First-principles data

| formula | space group | case | functional | remark | result |
|---|---|---|---|---|---|
| Cd₅FeY | P4/mmm | - | MGGAC | not the ground state | DOS within ~0.4 eV of E_F 0.615 states/eV per atom; largest on-site spin moment 2.896 μB |
| VAu2 | Cmcm | - | BEEF-vdW | - | DOS within ~0.4 eV of E_F 0.876 states/eV per atom; largest on-site spin moment 1.966 μB |
| Ni₃GeSe₄ | Amm2 | - | DFT-r2SCAN | - | DOS within ~0.4 eV of E_F 0.798 states/eV per atom; energy relative to the ordered I4̄2m structure 27.10 meV per atom |
| WLuO₄ | I4₁/a | - | DFT-r2SCAN | doubtful: the average over energy may be far from the value at the Fermi level itself, and can even change the other way | DOS within ~0.4 eV of E_F 0.500 states/eV per atom |
| NbMnSe5 | P21/m | - | BEEF-vdW | not the ground state | DOS within ~0.4 eV of E_F 0.357 states/eV per atom; spin polarization near the Fermi level 45.87 %; largest on-site spin moment 3.463 μB |
| Pt₅Fe | Cmmm | non-spin-polarized | DFT (LDA) | - | DOS within ~0.4 eV of E_F 1.814 states/eV per atom |
| YSb₂ | P4/nmm | constrained to the USb₂ lattice | PBEsol+SOC | - | DOS within ~0.4 eV of E_F 0.642 states/eV per atom |
| MoW₂NbS₈ | P3m1 | uniaxially strained by +2.4% along [11̄00] | rev-vdW-DF2 | - | DOS within ~0.4 eV of E_F 0.201 states/eV per atom |
| MoSeTe | P-1 | - | r2SCAN+D3(BJ) | - | DOS within ~0.4 eV of E_F 0.322 states/eV per atom |
| Pd₁₀VTi | C2/m | - | BEEF-vdW | - | DOS within ~0.4 eV of E_F 0.919 states/eV per atom; spin polarization near the Fermi level 22.62 %; largest on-site spin moment 1.189 μB |
| Ta₈BP₃ | P422 | - | DFT-HSE06 | - | DOS within ~0.4 eV of E_F 0.397 states/eV per atom |
| Sn₂InAu₈ | C2/m | under biaxial strain of -2.25% in the (001) plane, other dimensions fixed | DFT (LDA) | - | DOS within ~0.4 eV of E_F 0.312 states/eV per atom |
| Ag₂P₂S₇ | C2/m | - | DFT-HSE06 | - | DOS within ~0.4 eV of E_F 0.347 states/eV per atom |
| Ta₂Sn₂SSe₇ | P3m1 | biaxial ε_∥ = +1.6%, (0001) plane | r2SCAN+D3(BJ) | - | DOS within ~0.4 eV of E_F 0.353 states/eV per atom; strain energy 5.831 meV per atom; mean in-plane normal stress in the tension-positive convention 2.403 GPa |
| Ag₄Mg₆Ba | P6̄m2 | - | DFT-HSE06 | - | DOS within ~0.4 eV of E_F 0.441 states/eV per atom |
| Ni₉MoAs₂ | P4/mmm | under biaxial strain of +3.6% in the (110) plane, other dimensions fixed | DFT-r2SCAN | - | DOS within ~0.4 eV of E_F 1.047 states/eV per atom; strain energy 36.59 meV per atom; mean in-plane normal stress in the tension-positive convention 13.25 GPa |